Simulation summary

V_Si near the interface of SiO2 on the polar faces of 4H-SiC, SiC side of interface 2 between C-face 4H-SiC(000-1) and SiO2, depth 1.3 Å, site with bonds to 4 C | HSE06 (remark: one site in one model; the defect moves or rebonds away from this site) | spin-only total magnetic moment of the supercell, charge state +2 0.00 μB | d_min(C–C) across the vacancy, q = +2 1.50 Å
missing O atom with S added, near the boundary of amorphous Al2O3 on amorphous InGaZnO4, within non-crystalline InGaZnO4, 0.2 Å from interface no. 1 | HSE06 (remark: one site in one model) | spin-only total magnetic moment of the supercell, charge state 0 0.00 μB | shortest bond length of the S atom, to Ga, charge state 0 2.204 Å | IAO partial charge on S (charge state 0) -0.60 e